| Crystal | Symmetry | System | Method | Remark | Result |
|---|---|---|---|---|---|
| surface reaction SiN(ads) → N(ads) + Si(ads) on Al-terminated RuAl(100) | - | - | r²SCAN+rVV10//rev-vdW-DF2 | not checked against measurements | reaction energy with each species adsorbed separately 0.35 eV |
| Ti in place of one Si atom in the top plane of the Si-terminated tetragonal WSi2(112) surface | - | - | rev-vdW-DF2 | this method missed its lab check on pure metals | substitution energy E_sub (Ti on the Si site, elemental solid reference states) -0.08 eV; segregation energy ΔE_seg referenced to a like site 4.4 Å beneath the surface (negative values favour this site) -0.63 eV |
| single gas-phase pair of neutral Sc and W atoms | - | vs. E_cm, classical scattering on the repulsive part of V(r), lowest state found | scalar-relativistic ωB97M-V | not checked against measurements | diffusion cross section at 100 eV 4.06 Å²; diffusion cross section at 300 eV 2.61 Å²; diffusion cross section at 1000 eV 1.47 Å²; diffusion cross section at 3000 eV 0.779 Å² |
| vacancy of In beside a vacancy of Se in free-standing monolayer InSe | - | - | r²SCAN+rVV10 | such values missed their lab check | (2+/+) CTL above the VBM -0.79 eV; (2+/+) CTL below the CBM 2.86 eV; charge-state transition energy E(+2/+1) on the absolute vacuum scale -7.06 eV; (+/0) CTL above the VBM 0.80 eV; (+/0) CTL below the CBM 1.28 eV; charge-state transition energy E(+1/0) on the absolute vacuum scale -5.47 eV |
| InGaZnO4 quenched into the amorphous state at 270 K ps⁻¹ | - | O atom (neighbours Ga at 1.87 Å (which has 3 O), Zn at 2.04 Å (4 O), In at 2.18 Å (5 O), In at 2.29 Å (6 O); 3.25 Å from the defect) at an O vacancy (charge 0; the missing O was bonded to 1 In and 2 Ga; nearest metals Ga at 1.7 Å, In at 2.0 Å, Ga at 2.1 Å, Ga at 3.0 Å and Zn at 3.3 Å), broadening width 1 eV, energies corrected to reproduce the experimental peak in ZnO | r²SCAN with half a core hole | such values missed their lab check; a learned potential made the glass | X-ray absorption onset E_onset at the O K edge (0.25 Mb criterion) 531.18 eV; center of mass of the O K-edge XAS spectrum between 528 and 548 eV 538.94 eV; position of the 1st of 3 absorption peaks at the O K edge 533.6 eV; E_peak (O K-edge XAS, 2nd of 3 peaks) 537.3 eV; position of the 3rd of 3 oxygen K-edge X-ray absorption peaks 539.1 eV |
| the first transition state in the aqueous cleavage of the B-N bond of B(OH)2-NHB(NH2)2 (a cluster model of boron nitride) by water | - | 3 further explicit waters, in pure water, associative path; at this point: B-O forms | B3LYP-D4/C-PCM | - | B–N(leaving group) distance 1.464 Å; abs(ν_imag) 195 cm-1; B-O distance (forming bond) 1.873 Å; angle θ between the incipient bond and the bond to the leaving group (LG) 106 deg |
| an interstitial O2 molecule in amorphous Ga-Zn oxide (Ga:Zn = 1:2) | - | charge -2, as a peroxide ion, with O bonded to Zn at 2.01 Å, Zn at 2.04 Å, and O bonded to Ga at 1.93 Å, Zn at 1.95 Å | r2SCAN meta-GGA | a learned potential made the glass | O–O bond distance 1.481 Å; highest harmonic wavenumber of the defect with the host atoms frozen 852 cm-1; mean Bader charge on those oxygen atoms -0.71 e |
| gas-phase dissociative ionization e⁻ + AlCpH → AlCp⁺ + H + 2 e⁻ | - | - | CCSD(T)//ωB97X-D3(BJ) | not checked against measurements | minimum energy thermochemically required for the reaction at 0 K 8.77 eV |
| one Au atom on free-standing monolayer 1H-WS2 with two S vacancies, one in each face and as close as they can be | - | - | rev-vdW-DF2 on r²SCAN+rVV10 geometries | not checked against measurements | ΔE‡ for passage through the sheet, relative to the landing site 4.13 eV |
| α-Al2O3 | R-3c | point defect La_Al, charge +2, spin 1, about C1 symmetry, nucleus: Al with 5 O at 1.78 to 2.01 Å, 2.25 Å from the atom with the most spin, mean of 2 alike | DD-PBE0 on HSE06 geometries | the isotropic part lacks core polarization | a_iso(²⁷Al) -11.2 MHz; axial hyperfine coupling constant b of ²⁷Al with A∥ = a + 2b -0.16 MHz |
| gaseous AlClI | - | name: chloroiodoaluminium | ωB97M-V//ωB97X-D3(BJ) | - | weight of Al-centered 3s orbitals in the relaxed anion's excess-electron orbital 46 %; weight of I-centered 5p orbitals in the relaxed anion's excess-electron orbital 22 %; weight of Al-centered 3p orbitals in the relaxed anion's excess-electron orbital 17 %; weight of Cl-centered 3p orbitals in the relaxed anion's excess-electron orbital 10 %; added-electron orbital character not attributable to occupied free-atom shells (geometry-optimized anion) 4 %; r_rms (added-electron orbital, anion at its optimized geometry) 2.3 Å |
| amorphous In-Ga-Zn oxide (In:Ga:Zn = 1:4:1) | - | O atom (bonded to 2 Ga and 1 Zn at 1.82 to 1.94 Å), defect-free, quenched sample 1 | LAK on r²SCAN geometries | such values missed their lab check; a learned potential made the glass | ¹⁷O quadrupole coupling constant (C_Q) 5.39 MHz |
| H2 on Rh(111) with 13.9 preadsorbed H atoms per nm² | - | cell cross-section 1.01 nm^2 | rev-vdW-DF2 | - | d(H_ads–Rh_surf), shortest 1.67 Å; d(H–H) in the adsorbate 0.96 Å |
| amorphous SiBCN with 8% H (modelled as Si28B24N54C8H10) | - | reaction Si-C + HF → Si-F + H-C of one molecule with one Si-C bond, at one 1.82 Å bond picked for a low transition state, with the attacked Si bonded to 3 N and 1 C, and the leaving C to 1 B and 2 Si at angles of 106° and 133° to the bond | r²SCAN on r²SCAN+rVV10 geometries | the same calculation in r2SCAN+rVV10 missed its lab check on reaction energies; the glass is a bond-switching model; other bonds change too; this glass's gap and easiest reactions may be those of defects; the attacked bond doesn't fully break; counted from a lower form of the glass | overall reaction energy from the free gas molecule and guest-free glass to the product (negative if downhill) -1.41 eV |
| β-phase Si3N4(0001) at coverages of 6.0 NH2 nm⁻² and 6.0 NH nm⁻² | - | reaction N-SiH2I* + H → N-SiHI* + H2 (hydrogen abstraction by a radical; following N-H* + SiH2I2 → N-SiH2I* + HI; the grafted Si is bonded to one NH of the surface), slab area 1.50 nm² per cell | r²SCAN+rVV10 | not checked against measurements; no saddle was found | activation barrier (from the start of the path) 0.00 eV; overall energy barrier including desorption (largest rise from any state to a subsequent one) 0.05 eV |
| single gas-phase pair of neutral Li and Nb atoms | - | vs. E_cm, classical scattering on the repulsive part of V(r), lowest state found | scalar-relativistic PBE0 | not checked against measurements | diffusion cross section at 100 eV 1.99 Å²; diffusion cross section at 300 eV 1.02 Å²; diffusion cross section at 1000 eV 0.438 Å²; diffusion cross section at 3000 eV 0.163 Å² |
| gaseous SiFI | - | name: fluoroiodosilylene | CCSD(T)//ωB97X-D3(BJ) | not checked against measurements | vertical electron affinity (VEA) 0.89 eV; adiabatic electron affinity 1.15 eV; vertical electron detachment energy of the anion 1.31 eV |
| the gas-phase reaction BiH3 + H2O → BiH2(OH) + H2 | - | - | transition-state theory on PBE0-D3(BJ) | not checked against measurements; the barrier from the reactants' complex may be much higher | log10 of the pseudo-first-order rate coefficient (s⁻¹) at 200 °C under 100 Pa of the co-reactant -12.9; log10 of the pseudo-first-order rate coefficient (s⁻¹) at 300 °C under 100 Pa of the co-reactant -10.0; log10 of the pseudo-first-order rate coefficient (s⁻¹) at 400 °C under 100 Pa of the co-reactant -8.0 |
| the gas-phase ion-pair formation e⁻ + MgCl(OiPr) → Mg(OiPr)⁺ (rearranged) + Cl⁻ + e⁻ | - | - | r²SCAN-D4//ωB97X-D3(BJ) | not checked against measurements | minimum energy thermochemically required for the reaction at 0 K 8.28 eV |
| reaction Ga(O2CH)(g) + e⁻ → Ga⁺(g) + O2CH(g) + 2e⁻ | - | - | PBE0-D3(BJ)//ωB97X-D3(BJ) | not checked against measurements | minimum energy thermochemically required for the reaction at 0 K 10.65 eV |
| TiO2/SiO2 superlattice (rutile phase, (001) stacking) | - | 1 and 3 cation planes in turn, stress-free, space group Cmmm, the ideal rutile cell's axes a ≤ b, single domain at 0 K and fixed strain | r²SCAN+rVV10 with PBEsol's Born charges and ε∞ | this method missed its lab check; undoped rutile TiO2 comes out much too soft | static relative permittivity ε_r (lowest principal value) 16.1; middle principal value of the diagonalised static permittivity tensor 20.4; largest principal static dielectric constant 28.5 |
| Sn-alloyed polar Pca2₁ Hf0.5Zr0.5O2 with Sn on 18.8% of cation sites | - | zero external stress, single Hf13Zr13Sn6O64 SQS cell, concerted ferroelectric switching by O migration across the cation layers via Pbcm | r²SCAN+rVV10 | not checked against measurements | energy barrier for polarization reversal 147.5 meV per formula unit; E_reversed − E_initial (dopants fixed in place) 2.0 meV per formula unit; P_s = ΔP/2 along the c axis 74.1 μC/cm2 |
| single Cs atom on freestanding h-BN monolayer with a 21.8° tilt grain boundary of pentagon-heptagon (5-7) pairs containing B-B bonds | - | - | rev-vdW-DF2 on r²SCAN+rVV10 geometries | the same calculation in r2SCAN+rVV10 missed its lab check | adsorption energy at the most stable site, relative to the isolated atom (positive = bound) 0.69 eV; E_TS (through-sheet penetration, free atom = 0) 8.89 eV; lowest-energy-site energy with respect to an adatom on the pristine monolayer -0.39 eV; energy relative to an adatom on the pristine sheet at the transition state for passing through 9.19 eV |
| interstitial H near the SiO2/Si(110) interface | - | amorphous SiO2 layer, 5.2 Å away from interface 2, bonded to 1 oxygen when the charge is +1 and to 1 silicon when it is -1 | HISS | one site in one model; a lower state of another sort isn't counted; the same calculation in HSE06 missed its lab check | effective correlation energy U (negative for negative-U behavior), charge state 0 -0.84 eV |
| clean AlN(11-20) | - | reaction SiH4(g) → SiH3* + H* (dissociative adsorption; SiH3 goes to the N atom and H to the Al atom) at two bonded surface atoms (bare Al and bare N), 1.07 nm² cell | RPBE//r²SCAN+rVV10 | not checked against measurements | adsorption energy of the reactant before it reacts (negative values mean binding) -0.14 eV; reaction energy ΔE, separated reactants → product -0.88 eV |
| alpha-Ga2O3 | - | RTA solution of the Boltzmann transport equation at 300 K | r²SCAN + Boltzmann transport (3- and 4-phonon and isotope scattering) | - | phonon mean free path at 10% cumulative thermal conductivity 3.8 nm; phonon mean free path at 50% cumulative thermal conductivity 69 nm; phonon mean free path at 90% cumulative thermal conductivity 590 nm |
| the second intermediate in the aqueous cleavage of the Si-Si bond of Si(SiH3)F2-SiH3 (a cluster model of silicon) by water (helped by HF) | - | 3 further explicit waters, etchant at 1 mol/L, associative path; at this point: with the bond broken and a new group on the center | ωB97M-V/SMD//B3LYP-D4 | - | q_IAO(central Si) 1.61 e; IAO atomic charge on the departing Si atom -0.17 e; Wiberg bond index of the newly formed Si–O bond 0.81 |
| bare TiN(100) vs. a-SiO2, σ(OH) = 4.1 nm⁻² | - | initial uptake of (2,4-dimethylpentadienyl)(ethylcyclopentadienyl)ruthenium after the inhibitor trimethoxy(propyl)silane (100 Pa; a layer with a one-molecule gap in each cell wherever it stays), 10 Pa precursor partial pressure | transition-state theory on r²SCAN+rVV10 (no better than guessing on published processes) | this method missed its lab check on sticking probabilities; first steps on ideal surfaces, not a film's selectivity; one patch of a glass that a learned potential made; the limits are for a further step that takes 1 s or no time; the slab has a lower form; this approach missed its lab check on selectivity; uptake on SiO2 is rough; uptake on TiN(100) may be too high | lower limit of lg(r_TiN(100)/r_SiO2) at 250 °C 0.0; lower limit of lg(r_TiN(100)/r_SiO2) at 350 °C -2.7; upper limit of log10 of the uptake rate on TiN(100) over that on SiO2 at 250 °C 2.6; upper limit of log10 of the uptake rate on TiN(100) over that on SiO2 at 350 °C 1.1 |
| gas-phase reaction Hf(OEt)4 → Hf(OH)(OEt)3 + C2H4 | - | - | r²SCAN-D4//PBE0-D3(BJ) | not checked against measurements | enthalpy of reaction at 298 K 67.8 kJ mol⁻¹ |
| Ru4LaSb12 | Im-3 | r2SCAN lattice parameters and atomic positions | HSE06 + Boltzmann transport with a constant relaxation time | the same calculation in r2SCAN missed its lab check on Hall coefficients for a constant mean free path | ordinary R_H at 295 K (low-field limit, negative if electron-like) 22.9 ×10⁻¹⁰ m³/C |
| IrO2 + F⁻ channel of DEA to gaseous IrO2F | - | - | PBE0-D3(BJ)//ωB97X-D3(BJ) | not checked against measurements | minimum energy thermochemically required for the reaction at 0 K 0.79 eV |
| amorphous HfO2 with 6.7 OH per nm² | - | reaction O-[C3H9Si]* + HfCp(NMe2)3 → O-Hf(C5H5)(NMe2)2* + [C3H9Si]NMe2 (HfCp(NMe2)3 = (cyclopentadienyl)tris(dimethylamido)hafnium) at a full inhibitor layer of (dimethylamino)trimethylsilane (bound by SiMe3(NMe2) + H* → SiC3H9* + C2H7N; 2.5 per nm²), less one molecule per cell,, 1.19 nm² cell, gas at 10 Pa | transition-state theory on r²SCAN+rVV10 | not checked against measurements; from a constrained structure, not a true saddle; one patch of a glass that a learned potential made; other bonds change too; the true top may be higher; with estimated vibrations | common logarithm of the net per-site reaction rate in s⁻¹ at 150 °C, competition from other reactions ignored -14.6; common logarithm of the net per-site reaction rate in s⁻¹ at 250 °C, competition from other reactions ignored -12.8; common logarithm of the net per-site reaction rate in s⁻¹ at 350 °C, competition from other reactions ignored -11.5 |